First-principles data

## (1 1 0)-oriented Na2Tl3Br5 surface (C2/m), 8.4-Å-thick slab
DFT-HSE06 results
conduction band minimum below the vacuum level: 2.25 eV

## (1 0 0)-oriented NiSi2P3 surface (Imm2), 7.0-Å-thick slab
r2SCAN+rVV10 results
IP: 5.52 eV

## LiNi2P2 (I4/mmm)
PBEsol+DMFT results
highest long-lived on-site d-electron moment in the paramagnetic (PM) phase: 0.070 μ_B
maximum instantaneous local moment of a d shell: 0.990 μ_B

## Y5TeSe5 (C2/m), (010) surface, 8.6 Å film
DFT-HSE06 results
density of electronic states g(E) within roughly 0.2 eV on either side of the Fermi level: 0.293 states/eV per atom

## LiSr3NbO6 (R-3c)
RS-DDH results
theoretical largest spacing between adjacent energy levels near the Fermi level: 5.530 eV
theoretical energy of the lowest unoccupied state relative to the highest occupied state: 5.530 eV

## (1 0 0)-oriented Ba2TaS2Se2 surface (I4/mmm), 4.8-Å-thick slab
DFT-HSE06 results
density of electronic states g(E) within roughly 0.2 eV on either side of the Fermi level: 0.453 states/eV per atom

## TiPtO4 (I41md), P substituting for O (next to 2 Pt and 1 Ti), 1 in 24
optB86b-vdW results
remark: doubtful: it includes the strain energy of another functional's geometry
substitutional energy: 3.54 eV

## InAl3P3As (Pm)
MS2 results
electron effective mass: 0.42 mₑ